We ran r²SCAN+rVV10 on MgTeMoO6 (space group P21212) (+3% biaxial strain in the (001) plane) and found that its half-trace of the in-plane stress tensor (compression negative) is 6.201 GPa.
We ran r2SCAN on monoclinic La₄Pt₂Pd₂As₃P (space group C2, no. 5) (under biaxial strain of -1% in the (001) plane) and found that its half-trace of the in-plane stress tensor (compression negative) is -2.703 GPa.
When monoclinic Cu2GeS3 (space group Cc) (-3% biaxial strain in the (100) plane) is calculated with PBEsol, the half-trace of the in-plane stress tensor (compression negative) is -5.263 GPa and the hole eff. mass (directional harmonic avg.) is 0.356 m_e.
When hexagonal BaRh₃Sn₂ (space group P6/mmm, no. 191) (under biaxial strain of -3% in the (11-20) plane) is calculated with r²SCAN+SOC, the half-trace of the in-plane stress tensor (compression negative) is -7.842 GPa.
We ran r2SCAN on monoclinic Ag₃Au₃In₂ (space group C2, no. 5) (under biaxial strain of +2% in the (001) plane) and found that its half-trace of the in-plane stress tensor (compression negative) is 1.386 GPa.
We ran r2SCAN on tetragonal TaNb₉ (space group P4/mmm, no. 123) ((001)-plane biaxial strain: +2%, cell clamped out of plane) and found that its half-trace of the in-plane stress tensor (compression negative) is 7.019 GPa.
When Ba3As2Sb (space group P-62m) (-3.6% biaxial strain in the (10-10) plane, other dimensions held) is calculated with PBEsol, the half-trace of the in-plane stress tensor (compression negative) is -3.133 GPa.
We ran r2SCAN on cubic Pu₄As₃P (space group Pm-3m, no. 221) (under biaxial strain of +1% in the (001) plane) and found that its half-trace of the in-plane stress tensor (compression negative) is 1.942 GPa.
When L12-ordered Au₃Cu (under biaxial strain of -2% in the (111) plane) is calculated with PBEsol, the half-trace of the in-plane stress tensor (compression negative) is -4.996 GPa.
When tetragonal Pd₃Ag₂ (space group P4/mmm, no. 123) (under biaxial strain of +2% in the (001) plane) is calculated with HSE06, the half-trace of the in-plane stress tensor (compression negative) is 2.094 GPa.
When Pb3SnSeTe2S (space group Pmm2) (-0.8% biaxial strain in the (001) plane) is calculated with r2SCAN, the half-trace of the in-plane stress tensor (compression negative) is -0.768 GPa.
We ran vdW-DF-cx on SrMg6Al2 (space group P4/mmm) (+1.5% biaxial strain in the (001) plane) and found that its half-trace of the in-plane stress tensor (compression negative) is 0.806 GPa.
When tetragonal Li₄OBr₂ (space group I4/mmm, no. 139) (under biaxial strain of +2% in the (110) plane) is calculated with r²SCAN-L, the half-trace of the in-plane stress tensor (compression negative) is 1.467 GPa.
When HfS2Br2 (space group C2/m) (+4.5% biaxial strain in the (001) plane) is calculated with r²SCAN+D3(BJ), the half-trace of the in-plane stress tensor (compression negative) is 3.786 GPa.
We ran PBEsol on MnHg3Se4 (space group P-43m) (+1% biaxial strain in the (111) plane, other dimensions held) and found that its half-trace of the in-plane stress tensor (compression negative) is 1.142 GPa.
We ran r2SCAN on trigonal Hf₂Zr₃N₄ (space group P-3m1, no. 164) (under biaxial strain of +1.5% in the (0001) plane) and found that its half-trace of the in-plane stress tensor (compression negative) is 6.362 GPa.